* Ti₃SiC₂ in P6₃/mmc, oxygen interstitial defect (Oᵢ), most stable site, O takes a site of C and pushes that atom out, O next to 6 Ti, host C displaced off the lattice sites: DFT-r2SCAN O vibrational energy ħω (lowest of three modes, frozen host lattice) 50 meV, second-lowest of the three local vibrational mode energies of O (host atoms fixed) 54 meV, highest of the three localised-mode energies of oxygen (frozen host) 55 meV
* niobium boride NbB₂ in P6/mmm, oxygen hopping between interstitial positions, at the highest saddle for diffusion within the (001) plane, O next to 1 B: DFT-r2SCAN (remark: the real crystal is probably full of vacancies, unlike this ideal one) lower O vibrational frequency ħω normal to the jump path in a rigid host lattice 80 meV, ħω of O (stiffer of two modes perpendicular to the path, fixed host) 99 meV